First-principles data

compound, symmetry, case, theory, remark, result
LaPdGa, "P-62m, hexagonal", "In_Pd defect (next to 3 Ga and 6 La), 16.7% In-doped", DFT-LDA, -, N(E) within ~0.4 eV of E_F 0.650 states/eV per atom
CuMnTe2, P-4m2, -, LAK, -, N(E) within ~0.4 eV of E_F 0.436 states/eV per atom; spin polarization around the Fermi energy 69.54 %; highest spin magnetic moment among all atomic sites 4.224 μ_B
Ti2Ru3Ga, "P4/mmm, tetragonal", -, GGA-PBEsol, doubtful, N(E) within ~0.4 eV of E_F 0.439 states/eV per atom
Sc3Pd2Ni, "P4/mmm, tetragonal", "O_i[0] defect, cell size N_atoms = 24", r²SCAN, -, N(E) within ~0.4 eV of E_F 0.597 states/eV per atom
BaSrGa2Al2, "P4mm, tetragonal", "H_i[0] defect, cell size N_atoms = 24", r²SCAN, -, N(E) within ~0.4 eV of E_F 0.281 states/eV per atom
Zr5Sn3N, "P6_3/mcm, hexagonal", "V_Zr[0] defect (17-fold site), cell size N_atoms = 36", r2SCAN+SOC, -, N(E) within ~0.4 eV of E_F 0.524 states/eV per atom
Ta15W, "Pm-3m, cubic", "substitutional vanadium impurity at the Ta site (site 1 of 4), 1 of 30 replaced", r2SCAN+SOC, -, N(E) within ~0.4 eV of E_F 1.249 states/eV per atom
Ca2Cu3Ga2, C2/m, "Sn substituting for Ga, 1 in 8", GGA-PBEsol, -, N(E) within ~0.4 eV of E_F 0.478 states/eV per atom
Sr2Zn4Ga3Ge, "C222, orthorhombic", -, HISS, -, N(E) within ~0.4 eV of E_F 0.292 states/eV per atom
La2Pt3NiGa4, "P-4m2, tetragonal", "Ni_Pt[0] defect (4-fold site), cell size N_atoms = 30", HSE, -, N(E) within ~0.4 eV of E_F 0.552 states/eV per atom
La8Ge3AsTe4, R-3m, "neutral Te vacancy (site 2 of 2), 32-atom cell", r2SCAN+rVV10, -, N(E) within ~0.4 eV of E_F 0.365 states/eV per atom
Ti2Co3Al3, "P4mm, tetragonal", "Si_Al defect (12-fold site), 1 of 12 replaced", HSE, -, N(E) within ~0.4 eV of E_F 0.394 states/eV per atom
YbGd2In3, "P-3m1, trigonal", -, HSE03, -, N(E) within ~0.4 eV of E_F 0.477 states/eV per atom; spin polarization around the Fermi energy 2.21 %; highest spin magnetic moment among all atomic sites 7.219 μ_B
HfTi3N, "Amm2, orthorhombic", -, r2SCAN-L, -, N(E) within ~0.4 eV of E_F 0.851 states/eV per atom
La2AuAl7, "P4mm, tetragonal", -, r2SCAN+SOC, -, N(E) within ~0.4 eV of E_F 0.345 states/eV per atom
pentaniobium trisilicide (Nb5Si3), "Fmmm, orthorhombic", "Mn_Nb defect (4-fold site), 1 of 20 replaced", r²SCAN, -, N(E) within ~0.4 eV of E_F 0.388 states/eV per atom; spin polarization around the Fermi energy 10.17 %; total spin magnetic moment of the cell 2.786 μ_B; highest spin magnetic moment among all atomic sites 3.043 μ_B